DFT results

With HSEsol, we obtain for C3CrTaTi (Cm, #8) (remark: doubtful) a density of states N(E) averaged over approximately EF ± 0.4 eV of 0.106 states/eV per atom and a largest atomic spin magnetic moment of 2.289 μB.